| Crystal | Space group | Method | Result |
|---|---|---|---|
| LiCmTi<sub>2</sub>O<sub>6</sub> | Pmc2<sub>1</sub>, #26 | r²SCAN | NN Ti–O separation 1.82 Å; NN Li–O separation 2.04 Å; Cm–O nearest-neighbor distance 2.35 Å |
| SrYNi2As2 | P-3m1 | r²SCAN | N_4d(E<sub>F</sub>) of Sr in states/(eV·Sr atom) 0.093; N_4d(E<sub>F</sub>) of Y in states/(eV·Y atom) 0.20; N_3d(E<sub>F</sub>) of Ni in states/(eV·Ni atom) 0.42; N_4s(E<sub>F</sub>) of As in states/(eV·As atom) 0.010; N_4p(E<sub>F</sub>) of As in states/(eV·As atom) 0.21 |
| NbS<sub>4</sub>I | C2/c, #15 | r²SCAN+rVV10 | imaginary part of the interband dielectric function at 3 eV 3.9; imaginary part of the interband dielectric function at 5 eV 9.8 |
| Hf<sub>4</sub>CO | P2<sub>1</sub>/c, #14 | r²SCAN | Re(ε) at 633 nm 0.43; imaginary part of the dielectric function at 633 nm 14 |
| KCrF<sub>6</sub> (potassium chromium fluoride) | R-3, #148 | r²SCAN+U | net magnetization 0.12 μ_B/atom |
| Ag<sub>6</sub>AuZn intermetallic | Amm2, #38 | r²SCAN | mean imaginary dielectric constant ε₂ due to interband transitions at wavelengths of 800 to 2500 nm 26 |
| La<sub>2</sub>Au<sub>4</sub>ZnGe<sub>3</sub> (lanthanum gold zinc germanide) | P-4m2, #115 | r²SCAN | Zn quadrupolar coupling magnitude 7.90 MHz; highest nuclear quadrupole resonance frequency of zinc 2.37 MHz |
| La<sub>4</sub>Cd<sub>2</sub>TlIn intermetallic | R-3m, #166 | r²SCAN | NN La–Cd separation 3.41 Å; NN La–In separation 3.42 Å; NN La–Tl separation 3.42 Å |